According to LAK on r2SCAN geometries, InAlP2:Zn (P-4m2, [Zn] = 3.4×10²⁰ cm⁻³, 3.12% of In sites) (ordered alloy, periodic dopants in charge state q = 0, undoped lattice parameters from r2SCAN, w/o SOC) (remark: not checked against measurements) has an E_c(0.21 of Γ→Z) − E_CBM in the undoped host of 0.137 eV, a doped-minus-undoped energy of the conduction valley at 0.21 of the way from Γ to Z relative to the conduction band edge of -0.006 eV, an energy of the R-point conduction-band valley above the conduction-band minimum (undoped host) of 0.323 eV and a Δ(E_R − E_CBM) of the conduction valley at R on doping of -0.009 eV.